DFT results

An O atom (bonded to 1 Ga and 3 Zn; 3.43 Å from the defect) at interstitial H (charge -1; as H on metal; nearest metals Zn at 1.7 Å, In at 1.9 Å, Zn at 2.6 Å, Zn at 3.4 Å and Ga at 3.4 Å) in InGaZnO₄ in the amorphous state was studied in HSE06 on r2SCAN geometries (remark: such values missed their lab check; a learned potential made the glass; usually not the lowest form at this charge), where its NQCC C_Q for ¹⁷O equals -2.14 MHz.